* CrHfNSe₂ [P3̄m1]: r2SCAN+rVV10 volume 17.7 Å³ per atom
* BiSbCl8 [P-1], (001) surface: r2SCAN+rVV10 ionization potential 8.13 eV